DFT-r2SCAN run on VNi5Zn2 (I4/mmm) finished: calculated density = 8.80 g/cm3, E_compound − E_competing phases = 4 meV atom⁻¹, E_coh per atom = 4.07 eV atom⁻¹, density of states at the Fermi energy = 0.50 per eV per atom
DFT-r2SCAN run on Sn3Pt12Ta (R-3m) finished: formation energy from the elements = -0.5 eV atom⁻¹
DFT-r2SCAN run on WSn22EuO48 (Cmm2) finished: bulk modulus B = 193 GPa
DFT-r2SCAN run on Pd5As (C2/m) finished: calculated density = 11.12 g/cm3, E_compound − E_competing phases = -17 meV atom⁻¹, E_coh per atom = 4.17 eV atom⁻¹, density of states at the Fermi energy = 0.49 per eV per atom; vs measured: Pd5As (monoclinic): density = 11.33 g/cm³ (single crystal, measured density)
r2SCAN+rVV10 run on Nb3Ta4Te14 (Ama2) finished: magnetic moment = 0.0 Bohr magnetons per atom
r2SCAN+U run on IrTi11O24 (P2) finished: magnetic moment = 0.0 Bohr magnetons per atom
DFT-r2SCAN run on TiBaN2 (100) surface (P2_1/c) finished: specific surface energy = 0.5 J/m2
DFT-r2SCAN run on Cd7Mg16Bi2Te23 (100) surface (P1) (remark: may be polar) finished: specific surface energy = 0.3 J/m2